Calculated properties

Compound, Case, Functional, Remark, "Sc 2p3/2 BE (vs. E_vac of the adsorbate-free surface, one-point calibration to experiment) [eV]"
α-cristobalite SiO2(101) with 4.9 single silanols per nm², "Sc atom (bonded to 11 C, and to O of the surface) of intact adsorbed Sc(MeCp)3, coverage 0.61 per nm²", r2SCAN ΔSCF on r2SCAN+rVV10 geometries, "its lab check passed, but had no case like this; partly dissociated, with a bond stretched by over 18%; its calibration, in a metal, may not carry over; less sure for a transition metal in a compound", 404.86